First-principles data

r2SCAN on HSE06 geometries gives a complex of a silicon vacancy and an interstitial hydrogen atom in zinc blende CSi (3C polytype, charge 0, spin 3/2, about C3v symmetry, nucleus: C with 1 H at 1.10 Å and 3 Si at 1.87 Å, 3.34 Å from the atom with the most spin) (remark: a state with opposed spins is lower; not HSE06's ground state) a Voronoi atomic spin population ρ of 0.045 electrons.
HSE06 predicts that Al on Si's site next to interstitial O in diamond cubic Si (Fd-3m) (charge 0, spin 1/2, about Cs symmetry, nucleus: Si with 4 Si at 2.31 to 2.36 Å, 2.31 Å from the atom with the most spin) (remark: this charge is never the stable one; probably depends on the cell's size; sensitive to the k-mesh) has a Voronoi atomic spin population ρ of 0.041 electrons, a PAW-sphere s spin population of the atom of 0.001 electrons, a site-projected net spin of p character (PAW sphere) of 0.013 electrons and a d-orbital spin population in the atom's PAW sphere of 0.005 electrons.
PBEsol on HSE06 geometries gives an interstitial boron atom in monoclinic HfO2 (charge +2, spin 1/2, about C1 symmetry, nucleus: Hf with 7 O at 2.01 to 2.32 Å, 4.5 Å from the atom with the most spin) (remark: this charge is never the stable one) a Voronoi atomic spin population ρ of 0.012 electrons.
DD-PBE0 on HSE06 geometries predicts that a substitutional vanadium impurity at the silicon site in alpha-quartz O2Si (charge 0, spin 1/2, about C2 symmetry, nucleus: V with 4 O at 1.76 to 1.77 Å, part of the defect and with the most spin) has a Voronoi atomic spin population ρ of 0.934 electrons.